1T-hafnium disulphide, Y substitutional on Hf | r²SCAN+rVV10 with HSE06 band edges (remark: this method missed its lab check) | highest stable charge: 0.00 e | lowest stable charge: -1 e
B-tantalum(V) oxide (C2/c), As substitutional on Ta | DD-RSH-CAM (remark: the carriers may be the host's own; a charge may not be stable) | highest stable charge: 2 e
cubic La2O3 (Ia-3), Bi on La's site, on the 8a site with 6 O neighbours at a mean 2.45 Å | DD-RSH-CAM | highest stable charge: 2 e | lowest stable charge: -2 e
anatase (titania), Ba substitutional on Ti | DD-RSH-CAM (remark: a further charge may be stable) | highest stable charge: 0.00 e | lowest stable charge: -2 e
zinc blende silicon carbide, Pd substitutional on C | DD-RSH-CAM | highest stable charge: 2 e | lowest stable charge: 0.00 e
HfZrO4 (P21), interstitial Mg, an ordered alloy | r²SCAN with HSE06 band edges (remark: a further charge may be stable; a lower state may be missing) | highest stable charge: 2 e | lowest stable charge: 0.00 e
wurtzite beryllia, B substitutional on Be | r²SCAN with HSE06 band edges (remark: this method missed its lab check) | highest stable charge: 1 e | lowest stable charge: -1 e
h-boron nitride (P6_3/mmc), W substitutional on B | DD-RSH-CAM (remark: a charge may not be stable) | highest stable charge: 3 e
MgZn7Se8 (F-43m), Ti substitutional on Mg, atomically ordered alloy | r²SCAN with HSE06 band edges (remark: a further charge may be stable; this method missed its lab check) | highest stable charge: 2 e | lowest stable charge: 0.00 e
YAl3N4 (Cm), Cr on Al's site, an ordered alloy, on the 2a site with 4 N neighbours at a mean 1.95 Å | DD-RSH-CAM (remark: a charge may not be stable; this method missed its lab check) | highest stable charge: 3 e
zirconium oxide (Pca2_1), Ge substitutional on Zr | hybrid DFT (HSE06) (remark: the carriers may be the host's own; a charge may not be stable) | highest stable charge: 2 e
hexagonal cadmium(II) sulfide, Si interstitial | DD-RSH-CAM (remark: a further charge may be stable; a lower state may be missing; the guest may have taken a host atom's site; this method missed its lab check) | highest stable charge: 4 e
C (Fd-3m), interstitial Ru | r²SCAN with HSE06 band edges (remark: a lower state may be missing) | highest stable charge: 2 e | lowest stable charge: -1 e
β-silicon nitride (P6_3/m), Ti interstitial | r²SCAN with HSE06 band edges (remark: a lower state may be missing; a further charge may be stable; a charge may not be stable; the carriers may be the host's own) | highest stable charge: 3 e
rutile stannic oxide, Al substitutional on Sn | hybrid DFT (HSE06) (remark: a charge may not be stable; the carriers may be the host's own; not checked against measurements) | highest stable charge: 2 e
cubic Sc2O3 (Ia-3), interstitial P | r²SCAN with HSE06 band edges (remark: a lower state may be missing) | highest stable charge: 5 e
CuAu-ordered GaAlAs2 (P-4m2), Co on Al's site, an ordered alloy | r²SCAN with HSE06 band edges (remark: a charge may not be stable; a further charge may be stable; this method missed its lab check) | highest stable charge: 2 e
wurtzite GaN (P63mc), Zn on Ga's site | r²SCAN with HSE06 band edges (remark: a further charge may be stable; this method missed its lab check) | highest stable charge: 0.00 e | lowest stable charge: -1 e
ferroelectric lithium tantalate (R3c), Mo substitutional on Li | DD-RSH-CAM (remark: a further charge may be stable) | highest stable charge: 5 e | lowest stable charge: -1 e
silicon, substitutional vanadium dopant | hybrid DFT (HSE06) (remark: this method missed its lab check) | highest stable charge: 0.00 e | lowest stable charge: -1 e
F_Se in free-standing monolayer GaSe | dielectric-dependent range-separated hybrid r²SCAN | highest stable charge: 1 e | lowest stable charge: -1 e
trigonal LN, Zr substitutional on Nb | DD-RSH-CAM (remark: a further charge may be stable; this method missed its lab check) | highest stable charge: 3 e | lowest stable charge: -1 e
tetragonal lead titanium oxide (P4mm), Ga substitutional on Pb | DD-RSH-CAM (remark: this method missed its lab check) | highest stable charge: 1 e | lowest stable charge: -1 e
gallium antimonide, C interstitial | r²SCAN+rVV10 with HSE06 band edges (remark: a lower state may be missing) | highest stable charge: 1 e | lowest stable charge: -1 e
cubic boron arsenide, Si interstitial | hybrid DFT (HSE06) (remark: a lower state may be missing; this method missed its lab check) | highest stable charge: 2 e | lowest stable charge: -1 e
rhombohedral yttrium oxyfluoride, As substitutional on Y | r²SCAN with HSE06 band edges | highest stable charge: 2 e | lowest stable charge: -2 e
diamond-cubic Ge (Fd-3m), In on Ge's site | r²SCAN with HSE06 band edges (remark: this method missed its lab check) | highest stable charge: 0.00 e | lowest stable charge: -1 e
gallium(III) arsenide, Ag substitutional on Ga | r²SCAN with HSE06 band edges (remark: a charge may not be stable; a further charge may be stable) | highest stable charge: 0.00 e
arsenic(III) selenide (C2/m), Cl interstitial | DD-RSH-CAM (remark: a lower state may be missing; this method missed its lab check) | highest stable charge: 1 e | lowest stable charge: -1 e
2H-tungsten diselenide (P6_3/mmc), Pb substitutional on W | hybrid DFT (HSE06) | highest stable charge: 0.00 e | lowest stable charge: -2 e
2H-molybdenum(IV) sulfide, Au substitutional on Mo | DD-RSH-CAM | highest stable charge: 0.00 e
ζ-niobia, Mo interstitial | r²SCAN with HSE06 band edges (remark: a lower state may be missing; a further charge may be stable) | highest stable charge: 6 e | lowest stable charge: 0.00 e